Simulation summary

Crystal	Symmetry	Case	Method	Remark	Electron effective mass m* [mₑ]
SrAs2Se3S	P1	-	MS-PBEl	-	0.33
Pb3Sn2S4Se	R3m	-	LAK	doubtful	0.17
SrZn2P2	P-3m1	external pressure of 6 GPa	DFT (PBEsol)	-	0.32
Na2PbGeTeSe3	Cm	-	r²SCAN+rVV10	-	0.39
Sr2ZrPbO6	Pm	-	r²SCAN+rVV10	-	0.64
Al2AsSb	Pmn21	-	DFT-LDA	-	0.21
Sn2ZrS4Se2	P3m1	-	r²SCAN+D3(BJ)	-	0.54
Na2ZnSnTe4	I-4	-	AM05+U	-	0.24
HfZrPtS6	P3m1	-	HSE06+D3(BJ)	-	0.59
MgZnGe2As4	I-4	-	r²SCAN+SOC	-	0.06
ScAl4As5	I-4	-	DFT (r2SCAN)	-	0.60
Cs4Cu4Te3Se	Cm	-	DFT (PBEsol)	-	0.32
Cd3Be3S2Se4	P3m1	-	hybrid DFT (HSE06)	-	0.22
Be2Cd2STe3	Pmm2	-	GLLB-SC	-	0.18
Na2CdSnTe4	I-4	-	AM05+U	-	0.23
MgPb3S4	P3m1	-	vdW-DF-cx	-	0.53
RbAlBr5Cl	P1	-	DFT (r2SCAN)	doubtful	1.69
CsRb2Br3	P-3m1	-	N12	-	0.39
KB3S5	P1	-	BEEF-vdW	-	1.20
AlInGaBAs4	Pm	-	DFT (PBEsol)	doubtful: the gap is so narrow that the bands may be inverted	0.20
Li2AlH5	P4/mmm	-	DFT (PBEsol)	-	0.66
RbKNaTaSe4	I-4	-	N12	-	1.16
Zn2OS	I-42d	-	DFT (PBEsol)	-	0.15
Be4MgSe4Te	Imm2	-	HISS	-	0.38